Simulation summary

We ran GGA-PBEsol on Au substituting for Cu in Co2AgCu [I4/mmm] (1 in 9) and found that its substitutional energy is 0.2 eV.
We ran GGA-PBEsol on the (001) surface of Mg4VO5 [I4/m] (4.2 Å film) (remark: not the ground state) and found that its total magnetic moment per atom is 0.3 μB/atom.
When TaSn$_3$S$_4$Se$_4$ [P2/m] is calculated with HSE06+D3(BJ), the near-Fermi-level density of states (DOS, window half-width ≈ 0.4 eV) is 0.139 states/eV per atom.
We ran HSE06 on a (010) surface slab of Pt$_5$In (thickness ≈ 8 Å, indexed as {110} in the underlying cubic cell, Au substituted for the outermost Pt) and found that its calculated energy gap is 0.0 eV.
When Zr$_{\mathrm{Ti}}$ (site 1 of 2) in Ti$_3$Rh [Cmcm] (1/24 substitution) is calculated with GGA-PBEsol, the near-Fermi-level density of states (DOS, window half-width ≈ 0.4 eV) is 1.052 states/eV per atom.
When a (010) surface slab of RbCo$_3$O$_6$ (film thickness ~13 Å, plane indexed on the ordered lattice, Rh replacing the outermost Co atoms) is calculated with HSE06, the total magnetic moment per atom is 0.2 μB/atom.
We ran GGA-PBEsol on the (0001) surface plane of CrSi2-type NbGe$_2$ (11.3 Å thick) and found that its vacuum work function is 4.3 eV.
We ran r²SCAN on V$_{\mathrm{Sc}}^{×}$ in Sc$_2$Pt$_8$As [P4/mmm] (supercell size: 33 atoms) and found that its mean outward displacement of first-shell atoms from the defect site is -0.046 Å and its maximum host-atom displacement Δr$_{max}$ is 0.082 Å.
We ran LDA on CoGe$_2$ [C2/m] and found that its near-Fermi-level density of states (DOS, window half-width ≈ 0.2 eV) is 0.500 states/eV per atom.
When the (010) surface of Tl2HfSe3 [P21/m] (5.9 Å film) is calculated with HSE06, the calculated minimum direct band gap is 2.246 eV.
When the (001) surface of NbPtGe [Pnma] (11.2 Å film) is calculated with GGA-PBEsol, the near-Fermi-level density of states (DOS, window half-width ≈ 0.2 eV) is 0.657 states/eV per atom.
When a 2D sheet of TaSn$_2$S$_6$ [C2/m] (1L) is calculated with HSE06+D3(BJ) (remark: doubtful), the vacuum work function is 5.5 eV.
When P$_{\mathrm{S}}$ (site 1 of 7) in ordered Hf$_{0.5}$Zr$_{0.5}$S$_{1.75}$Se$_{0.25}$ [P3m1] (1/28 substitution) is calculated with HSE06+D3(BJ) (remark: doubtful: a hybrid seldom loses a moment, so this one has probably kept a false state from its start), the calculated maximum gap around the Fermi energy is 1.056 eV, the calculated energy of the lowest unoccupied state relative to the highest occupied state is 0.000 eV, the net spin magnetization integrated over the cell is 0.000 μB and the largest local magnetic moment (spin contribution) is 0.000 μB.
We ran r²SCAN on Sc$_4$WRu$_5$ [P4/mmm] and found that its formation energy per atom is -0.5 eV/atom.
We ran HSE06 on Fe$_{\mathrm{Pd}}$ in TiPdGe [P-62m] (1/9 substitution) and found that its near-Fermi-level density of states (DOS, window half-width ≈ 0.4 eV) is 0.361 states/eV per atom, its spin polarization near the Fermi level is -7.85 %, its net spin magnetization integrated over the cell is 1.9 μB and its largest local magnetic moment (spin contribution) is 2.966 μB.
When hexagonal Cu$_3$P is calculated with HSE06 (remark: doubtful: it includes the strain energy of another functional's geometry), the formation energy per atom is -0.1 eV/atom. Experimentally, Cu3P (P63cm) has a formation enthalpy of -30.82 kcal/mol (298 K).
When Ti$_{\mathrm{Zr}}^{×}$ in ZrTiCSe [P6$_3$mc] (supercell size: 32 atoms) is calculated with MS0, the near-Fermi-level density of states (DOS, window half-width ≈ 0.4 eV) is 0.284 states/eV per atom.
When Sb$_{\mathrm{Se}}$ (4-fold site) in Ag$_2$SiSe$_3$ [P2$_1$/c] (1/12 substitution) is calculated with LDA, the net spin magnetization integrated over the cell is 0.918 μB and the largest local magnetic moment (spin contribution) is 0.200 μB.
When the (100) surface plane of Pt$_8$Ge [I4/mmm] (4.1 Å thick) is calculated with HSE06, the vacuum work function is 5.1 eV.
When a 2D sheet of pyrophyllite dehydroxylate (Al$_2$Si$_4$O$_{11}$) (2 ML) is calculated with rVV10, the cleaving energy is 0.3 J/m2.
When Li$_{\mathrm{Au}}$ in NbAu$_2$ [Cmcm] (1/24 substitution) is calculated with HSE06, the near-Fermi-level density of states (DOS, window half-width ≈ 0.4 eV) is 0.376 states/eV per atom.
We ran HSE06 on the (110) surface plane of Fr$_3$FeF$_6$ [Fm-3m] (10.1 Å thick) and found that its E$_{vac}$ − E$_{VBM}$ is 7.0 eV.
We ran GGA-PBEsol on P$_{\mathrm{O}}$ (site 1 of 2) in CaNi$_4$O$_8$ [R-3m] (1/16 substitution) (remark: doubtful: the moment doesn't fit the electron count, so bands are partly filled on this k-mesh) and found that its near-Fermi-level density of states (DOS, window half-width ≈ 0.4 eV) is 0.433 states/eV per atom, its spin polarization near the Fermi level is 39.32 %, its net spin magnetization integrated over the cell is 2.861 μB and its largest local magnetic moment (spin contribution) is 1.314 μB.
When V$_{\mathrm{N}}^{×}$ (site 1 of 3) in Zr$_5$TiN$_6$ [P-3m1] (relative to the pure elements, supercell of 36 atoms) is calculated with r2SCAN+D3(BJ)-ATM, the defect formation energy is 3.7 eV.